DFT results

At the strained cells' levels (r²SCAN, without spin-orbit coupling) level, Bi2Se2S (space group Pnma, No. 62) shows an electron deformation potential of 2.0 eV. At the strained cells' levels (r²SCAN, without spin-orbit coupling) level, BeGeP2 (space group I-42d, No. 122) shows an electron deformation potential of 1.8 eV.